Calculated properties

[r2SCAN+rVV10] triclinic C9H23N3Si (P-1): mean Bader charge (N) = -1.08 e, mean Bader charge (H) = 0.01 e, mean Bader charge (Si) = 2.90 e, mean Bader charge (C) = 0.00 e